compound	space group	case	theory	remark	relative energy E$_{rel}$ (reference: I41/amd ordering) [meV atom⁻¹]
ordered PbS$_{0.5}$Te$_{0.5}$	Fddd	I-4m2 order	DFT-PBEsol	-	0.000
NaBiS$_{2}$	Cmmm	-	DFT (LDA)	doubtful: it includes the strain energy of another functional's geometry	-7.138